Computed values

crystal	space group	functional	opposite-spin valence band edge below the VBM [eV]	fully spin-polarised energy range at the bottom of the conduction band [eV]
C10H16CoO10	P-1	r²SCAN+U+rVV10	0.00	0.17
magnesium iron aluminum oxide (Mg₃₀FeAlO₃₂)	P4/mmm, tetragonal	r²SCAN+U	1.13	0.03
K₂CoBr₂F₂	C2/m, monoclinic	r²SCAN+U	0.11	1.21
potassium zinc plutonium selenide (KZnPuSe₃)	Cmcm, orthorhombic	r²SCAN+rVV10	1.26	1.00
francium iron selenide (Fr₂FeSe₂)	Ibam, orthorhombic	r²SCAN+rVV10	0.42	0.15
thallium zinc rhodium fluoride (Tl₂Zn₃RhF₁₂)	C2/m, monoclinic	r2SCAN	0.01	2.28
strontium nickel palladium oxide (SrNiPdO₄)	Imma, orthorhombic	r²SCAN+U	1.03	0.05
Ca₃Ti₂Si₄O₁₄	C2/c, monoclinic	r²SCAN+U	2.76	0.59